Relaxed structures from a DFT study of CCF3 adsorbed on Ir(100)

They can include metastable forms and reference structures, such as a clean host or a free molecule. Learned potentials proposed many of the starting structures, and made any amorphous part.

A slab (C2F3Ir80), relaxed in rev-vdW-DF2 with the first 48 atoms held:
85
Lattice="10.9144 0 0 0 10.9144 0 0 0 25" pbc="T T F"
Ir 0 0 6
Ir 2.729 0 6
Ir 5.457 0 6
Ir 8.186 0 6
Ir 0 2.729 6
Ir 2.729 2.729 6
Ir 5.457 2.729 6
Ir 8.186 2.729 6
Ir 0 5.457 6
Ir 2.729 5.457 6
Ir 5.457 5.457 6
Ir 8.186 5.457 6
Ir 0 8.186 6
Ir 2.729 8.186 6
Ir 5.457 8.186 6
Ir 8.186 8.186 6
Ir 1.364 1.364 7.929
Ir 4.093 1.364 7.929
Ir 6.822 1.364 7.929
Ir 9.55 1.364 7.929
Ir 1.364 4.093 7.929
Ir 4.093 4.093 7.929
Ir 6.822 4.093 7.929
Ir 9.55 4.093 7.929
Ir 1.364 6.822 7.929
Ir 4.093 6.822 7.929
Ir 6.822 6.822 7.929
Ir 9.55 6.822 7.929
Ir 1.364 9.55 7.929
Ir 4.093 9.55 7.929
Ir 6.822 9.55 7.929
Ir 9.55 9.55 7.929
Ir 0 0 9.859
Ir 2.729 0 9.859
Ir 5.457 0 9.859
Ir 8.186 0 9.859
Ir 0 2.729 9.859
Ir 2.729 2.729 9.859
Ir 5.457 2.729 9.859
Ir 8.186 2.729 9.859
Ir 0 5.457 9.859
Ir 2.729 5.457 9.859
Ir 5.457 5.457 9.859
Ir 8.186 5.457 9.859
Ir 0 8.186 9.859
Ir 2.729 8.186 9.859
Ir 5.457 8.186 9.859
Ir 8.186 8.186 9.859
Ir 1.361 1.368 11.818
Ir 4.093 1.368 11.816
Ir 6.826 1.368 11.818
Ir 9.55 1.361 11.824
Ir 1.367 4.093 11.824
Ir 4.093 4.094 11.827
Ir 6.818 4.093 11.824
Ir 9.55 4.093 11.814
Ir 1.36 6.817 11.817
Ir 4.093 6.819 11.816
Ir 6.826 6.817 11.817
Ir 9.55 6.825 11.824
Ir 1.361 9.55 11.816
Ir 6.824 9.55 11.816
Ir 9.55 9.55 11.827
Ir 4.092 9.551 11.763
Ir 0.004 0.002 13.638
Ir 8.181 0.002 13.638
Ir -0.001 2.729 13.64
Ir 2.727 2.725 13.638
Ir 5.459 2.724 13.638
Ir 8.187 2.729 13.64
Ir -0.001 5.456 13.64
Ir 2.727 5.463 13.638
Ir 5.459 5.464 13.639
Ir 8.187 5.457 13.64
Ir 0.005 8.184 13.638
Ir 8.18 8.184 13.639
Ir 2.746 8.208 13.683
Ir 5.437 8.207 13.684
Ir 2.747 10.897 13.681
Ir 5.436 10.897 13.682
C 4.101 9.538 14.723
C 4.1 9.54 16.248
F 3.147 10.368 16.75
F 3.859 8.304 16.754
F 5.291 9.952 16.752

A slab (C2F3Ir80), relaxed in rev-vdW-DF2 with the first 48 atoms held:
85
Lattice="10.9144 0 0 0 10.9144 0 0 0 25" pbc="T T F"
Ir 0 0 6
Ir 2.729 0 6
Ir 5.457 0 6
Ir 8.186 0 6
Ir 0 2.729 6
Ir 2.729 2.729 6
Ir 5.457 2.729 6
Ir 8.186 2.729 6
Ir 0 5.457 6
Ir 2.729 5.457 6
Ir 5.457 5.457 6
Ir 8.186 5.457 6
Ir 0 8.186 6
Ir 2.729 8.186 6
Ir 5.457 8.186 6
Ir 8.186 8.186 6
Ir 1.364 1.364 7.929
Ir 4.093 1.364 7.929
Ir 6.822 1.364 7.929
Ir 9.55 1.364 7.929
Ir 1.364 4.093 7.929
Ir 4.093 4.093 7.929
Ir 6.822 4.093 7.929
Ir 9.55 4.093 7.929
Ir 1.364 6.822 7.929
Ir 4.093 6.822 7.929
Ir 6.822 6.822 7.929
Ir 9.55 6.822 7.929
Ir 1.364 9.55 7.929
Ir 4.093 9.55 7.929
Ir 6.822 9.55 7.929
Ir 9.55 9.55 7.929
Ir 0 0 9.859
Ir 2.729 0 9.859
Ir 5.457 0 9.859
Ir 8.186 0 9.859
Ir 0 2.729 9.859
Ir 2.729 2.729 9.859
Ir 5.457 2.729 9.859
Ir 8.186 2.729 9.859
Ir 0 5.457 9.859
Ir 2.729 5.457 9.859
Ir 5.457 5.457 9.859
Ir 8.186 5.457 9.859
Ir 0 8.186 9.859
Ir 2.729 8.186 9.859
Ir 5.457 8.186 9.859
Ir 8.186 8.186 9.859
Ir 1.361 1.368 11.818
Ir 4.093 1.367 11.816
Ir 6.825 1.368 11.818
Ir 9.55 1.361 11.823
Ir 1.367 4.093 11.824
Ir 4.093 4.094 11.827
Ir 6.818 4.093 11.824
Ir 9.55 4.093 11.814
Ir 1.36 6.817 11.817
Ir 4.093 6.819 11.816
Ir 6.826 6.817 11.817
Ir 9.55 6.825 11.824
Ir 1.361 9.55 11.816
Ir 6.824 9.55 11.816
Ir 9.55 9.55 11.827
Ir 4.093 9.551 11.763
Ir 0.004 0.002 13.638
Ir 8.182 0.002 13.638
Ir -0.001 2.729 13.64
Ir 2.727 2.725 13.638
Ir 5.459 2.725 13.638
Ir 8.187 2.729 13.64
Ir -0.001 5.456 13.64
Ir 2.727 5.463 13.639
Ir 5.459 5.463 13.639
Ir 8.187 5.456 13.64
Ir 0.005 8.184 13.639
Ir 8.18 8.184 13.639
Ir 2.747 8.208 13.683
Ir 5.438 8.207 13.684
Ir 2.748 10.897 13.681
Ir 5.436 10.897 13.681
C 4.095 9.536 14.723
C 4.093 9.537 16.248
F 4.026 8.28 16.753
F 5.217 10.109 16.753
F 3.036 10.226 16.75
